Simulation summary

## amorphous SiO2 with an areal fluorine density of 4.1 atoms/nm², etch step (*O)3SiF + CF2(g) → (*O)2SiF-CF2-*O (CF2 inserting into the Si-O back bond), at a site with one Si that starts bonded to F at 1.56, O at 1.61, O at 1.62 and O at 1.64 Å, whose 1.62 Å bond breaks, 1.45 nm² cell
r2SCAN+rVV10 results
remark: one patch of a glass that a learned potential made; one site of one small amorphous model; the surface is metastable, as it has a lower form; charges from the smooth valence density
transition-state Bader charge q of the reacting silicon atom: 3.24 e
transition-state Bader charge q of the reacting oxygen atom: -1.49 e
transition-state Bader charge q of the reacting carbon atom: 1.22 e